Compound  Space group  Functional  Rigidity modulus [GPa]  Elastic modulus [GPa]
molybdenum trioxide (MoO3)  P-421c  r²SCAN+U  31  73
holmium tantalate (HoTaO4)  C2/c  r²SCAN  80  207
Ti4Mn3Fe3Ni2  P-6m2  r²SCAN  79  194
GeSi8C9  I-4m2  r²SCAN+rVV10  198  459
Ta2W9As  P4/nmm  GGA-PBEsol  136  347
Bi2O5  C2/c  r²SCAN+rVV10  50  130
MgBe10C4N2  P-4m2  r²SCAN  179  410
MgInO2  R-3m  r²SCAN+U  42  112
Ca3Ru2O7  Cmc21  r²SCAN+rVV10  65  173
TiWFe4Al2  R3m  r²SCAN  103  254
Cu6Mg3Zn4Al4Se16  P1  r²SCAN  26  70
Be4BCl3F8  Amm2  r²SCAN  10  25